Computed values

Calculations on PbGeSi14 [P-42m] (-0.8% uniaxial strain along [001]) with TASK yield a computed smallest direct gap of 0.390 eV.
Calculations on monoclinic As₃B₄Sb [Cm] (-1% (001) biaxial strain) with PBEsol yield a lowest optical phonon at the zone centre (negative if imaginary) of 112.5 cm⁻¹.
Calculations on tetragonal PdV₃Zn₈ [P4/mmm] with PBEsol (remark: not the ground state; doubtful) yield a net magnetic moment of 0.06 μB per atom.
With LDA, we obtain for orthorhombic lead scandium tantalum oxide (Pb₂ScTaO₆) [Pmm2] (remark: doubtful) a hole mass (harmonic mean over directions) of 0.493 m_e.